First-principles data

When the Sb_Si substitutional defect at the (114) symmetric [1-10]-tilt grain boundary in C11b WSi<sub>2</sub> (Si substitutional site, 0.7 Å off the boundary plane, 1 solute/0.82 nm²) is calculated with r2SCAN (remark: not checked against measurements), the E<sub>seg</sub> relative to a substitutional site in bulk WSi<sub>2</sub> (negative if bound) is -0.07 eV.